Calculated properties

Crystal, Case, Method, Remark, "TS energy referenced to the separated reactants, neutral dangling bond and gas-phase HCl [eV]"
an As dangling bond (backed by two Ga and one In) near the interface of Al2O3 on In0.5Ga0.5As(110), "1.0 Å into the In0.5Ga0.5As from interface 1, the upper (110) face of In0.5Ga0.5As against Al2O3, total charge 0, reaction: among the atoms of As• + HCl, a step that breaks As-Ga, Al-O, Al-O, Al-O, Al-Cl and O-H and forms As-Cl, Ga-O, Al-O, Al-H, O-Al, Al-O and Al-H", HSE06, one path at one site in one model; a more direct path may be much lower; may include a change elsewhere in the stack; not checked against measurements, 1.91
As dangling bond (back-bonded to two Ga) near the Al2O3/As-terminated GaAs(001) interface, "0.7 Å into the GaAs from interface 1, the upper As-terminated (001) face of GaAs against Al2O3, total charge 0, reaction: among the atoms of As• + HCl, a step that breaks Cl-H and forms As-H and Al-Cl", r2SCAN, one path at one site in one model; a more direct path may be much lower; not checked against measurements, 0.75